Simulation summary

SiTe2 (space group P63/mmc)
functional: r2SCAN+rVV10
formation energy from the elements: 0.29 eV/atom